DFT results

Crystal	Symmetry	Functional	Result
Li2GaInO4	C2/m	DFT-PBEsol	calculated band gap 2.85 eV
AgScSe2	P4/mmm	PET-OMat-S (machine-learned potential)	cell volume per atom 21.5 A^3/atom